Simulation summary

We ran SevenNet-0 (machine-learned potential) on Li3BiO4 [I4/mmm] and found that its mean atomic volume is 10.5 A^3/atom.
When Cd4S3Se [Pmc2_1] is calculated with PET-OMat-S (machine-learned potential), the relative energy vs. Pmn21 ordering is 0.318 meV/atom.